Computed values

[PET-MAD-S 1.6 (machine-learned potential)] CaZnCu₄ [Cmmm, #65]: transverse speed of sound in a polycrystal = 2.500 km/s, elastic Debye temperature = 336.1 K
[GGA-PBEsol] zincblende Si₀.₅Ge₀.₅ [F4̄3m, #216], (110) facet, H-passivated thin film, t = 7.8 Å: distance between the film's outermost nuclei other than H = 5.819 Å, shortest distance between two atoms other than H = 2.382 Å
[r²SCAN] Pb2SSe [R-3m], neutral S-on-Se antisite, 28-atom cell, from the pure elements (remark: doubtful: it includes the strain energy of another functional's geometry): defect formation energy = 0.07 eV
[r²SCAN] Ge₅C [I4̄m2, #119], substitutional Al impurity at the C site (Al(C)), 1 in every 5 substituted: substitution energy = -2.86 eV